DFT results

compound, theory, remark, log10 of the high-pressure-limit rate constant in s⁻¹ at 200 °C, log10 of the high-pressure-limit rate constant in s⁻¹ at 300 °C, log10 of the high-pressure-limit rate constant in s⁻¹ at 400 °C
gas-phase reaction Sr(NEt2)2 → SrH(NEt2) + EtN=CHMe, transition-state theory on ωB97M-V//PBE0-D3(BJ), not checked against measurements; the saddle lies below the separated products, 3.2, 5.2, 6.4
the gas-phase reaction Si2H6 → SiH(SiH3) + H2, transition-state theory on r2SCAN-D4//PBE0-D3(BJ), not checked against measurements; the saddle lies below the separated products; the program warned about an electronic state, -9.4, -4.7, -1.3
gas-phase reaction SnH3(NEtMe) → SnH4 + MeN=CHMe, transition-state theory on CCSD(T)//PBE0-D3(BJ), not checked against measurements, -15.3, -10.3, -6.8
the gas-phase reaction Zn(iPr)2 → ZnH(iPr) + propene, transition-state theory on ωB97M(2)//PBE0-D3(BJ), not checked against measurements, -7.8, -4.1, -1.5
gas-phase reaction GaH2(SMe) → GaH + MeSH, transition-state theory on ωB97M(2)//PBE0-D3(BJ), not checked against measurements, -12.6, -8.0, -4.8
gas-phase reaction WO(OiPr)4 → WO(OH)(OiPr)3 + propene, transition-state theory on r2SCAN-D4//PBE0-D3(BJ), not checked against measurements, -9.6, -5.6, -2.7
gas-phase reaction Pb(OiPr)2 → PbH(OiPr) + Me2CO, transition-state theory on ωB97M(2)//PBE0-D3(BJ), not checked against measurements; the saddle lies below the separated products, 1.4, 3.5, 5.0
gas-phase reaction GaH2(vinyl) → GaH3 + C2H2, transition-state theory on ωB97M(2)//PBE0-D3(BJ), not checked against measurements, -10.0, -5.9, -3.1
gas-phase reaction Ge(OiPr)2 → Ge(OH)(OiPr) + propene, transition-state theory on ωB97M-V//PBE0-D3(BJ), not checked against measurements, -14.7, -9.8, -6.2
gas-phase reaction Si(nPr)(NMe2)3 → SiH(NMe2)3 + propene, transition-state theory on CCSD(T)//PBE0-D3(BJ), not checked against measurements, -25.4, -18.7, -14.0
gas-phase reaction BH2(OH) → BH + H2O, transition-state theory on PBE0-D3(BJ), not checked against measurements; the saddle lies below the separated products, -38.8, -29.0, -22.5
the gas-phase reaction SiF3(OiPr) → SiF3(OH) + propene, transition-state theory on CCSD(T)//PBE0-D3(BJ), not checked against measurements, -12.4, -7.8, -4.6
gas-phase reaction B(nPr)Cl2 → BHCl2 + propene, transition-state theory on r2SCAN-D4//PBE0-D3(BJ), not checked against measurements, -4.1, -1.1, 1.0
gas-phase reaction SnH3(OtBu) → SnH2 + tBuOH, transition-state theory on CCSD(T)//PBE0-D3(BJ), not checked against measurements, -8.1, -4.3, -1.7
gas-phase reaction PH2(SH) → PH + H2S, transition-state theory on r2SCAN-D4//PBE0-D3(BJ), not checked against measurements; the products need a change of spin, -12.7, -8.1, -4.9
gas-phase reaction Zr(MeCp)(OiPr)3 → Zr(MeCp)H(OiPr)2 + Me2CO, transition-state theory on PBE0-D3(BJ)//ωB97M-V, not checked against measurements; the saddle lies below the separated products, -9.4, -5.6, -2.9
gas-phase reaction In(OEt)3 → InH(OEt)2 + MeCHO, transition-state theory on ωB97M-V//PBE0-D3(BJ), not checked against measurements, -0.9, 1.7, 3.4
gas-phase reaction TeH(CF3) → Te + CHF3, transition-state theory on r2SCAN-D4//PBE0-D3(BJ), not checked against measurements; the products need a change of spin, -9.1, -5.2, -2.5
gas-phase reaction Hf(vinyl)(OMe)3 → HfH(OMe)3 + C2H2, transition-state theory on PBE0-D3(BJ), not checked against measurements, -10.1, -6.0, -3.1
gas-phase reaction Hf(NMe2)3(StBu) → Hf(NMe2)3(SH) + Me2C=CH2, transition-state theory on CCSD(T)//PBE0-D3(BJ), not checked against measurements, -11.3, -6.8, -3.6
gas-phase reaction GaH2(iPr) → GaH3 + propene, transition-state theory on ωB97M-V//PBE0-D3(BJ), not checked against measurements, -2.4, 0.3, 2.2
gas-phase reaction GeCl3(NEt2) → GeCl3(NHEt) + C2H4, transition-state theory on ωB97M-V//PBE0-D3(BJ), not checked against measurements, -20.1, -14.2, -10.1
gas-phase reaction Ga(NEt2)3 → Ga(NHEt)(NEt2)2 + C2H4, transition-state theory on r2SCAN-D4//PBE0-D3(BJ), not checked against measurements, -15.3, -10.3, -6.7
gas-phase reaction AlH2(vinyl) → AlH3 + C2H2, transition-state theory on CCSD(T)//PBE0-D3(BJ), not checked against measurements, -7.9, -4.2, -1.6
gas-phase reaction InH2(OEt) → InH + EtOH, transition-state theory on PBE0-D3(BJ), not checked against measurements, -5.8, -2.5, -0.2
gas-phase reaction GaH2(NH2) → GaH + NH3, transition-state theory on PBE0-D3(BJ), not checked against measurements, -14.1, -9.3, -5.8
the gas-phase reaction S(OEt)2 → SH(OEt) + MeCHO, transition-state theory on ωB97M-V//PBE0-D3(BJ), not checked against measurements, -12.4, -7.8, -4.7
gas-phase reaction SeHEt → SeH2 + C2H4, transition-state theory on PBE0-D3(BJ), not checked against measurements, -14.7, -9.8, -6.4
gas-phase reaction SbH2(NMe2) → SbH3 + MeN=CH2, transition-state theory on ωB97M(2)//PBE0-D3(BJ), not checked against measurements, -19.4, -13.7, -9.7
gas-phase reaction Sr(OEt)2 → Sr(OH)(OEt) + C2H4, transition-state theory on r2SCAN-D4//PBE0-D3(BJ), not checked against measurements, -14.4, -9.6, -6.2
gas-phase reaction SnMe3(NHMe) → SnHMe3 + HN=CH2, transition-state theory on PBE0-D3(BJ), not checked against measurements, -15.1, -10.1, -6.7
gas-phase reaction TaCl4(NMe2) → TaHCl4 + MeN=CH2, transition-state theory on ωB97M-V//PBE0-D3(BJ), not checked against measurements; the saddle lies below the separated products, -7.1, -3.6, -1.1